DFT results

Calculations on an interfacial Si dangling bond with two Si and one Ge neighbours at HfO$_{2}$/SiO$_{2}$ on Si$_{0.75}$Ge$_{0.25}$(001) coherently strained to Si (0.4 Å into the Si0.75Ge0.25 from interface 1, the upper (001) face of Si0.75Ge0.25 against SiO2, total charge 0, reaction: Si• + NH3 → Si-NH2 + H) with LC-ωPBE (remark: one path at one site in one model; the bonds that change differ from those named; the released atom ends up bonded, not free; not checked against measurements) yield an IS energy referenced to the separated reactants, neutral dangling bond and gas-phase NH$_{3}$ of -0.33 eV and an E$_{TS}$ − E(DB⁰) − E(NH$_{3}$, gas) of 0.98 eV.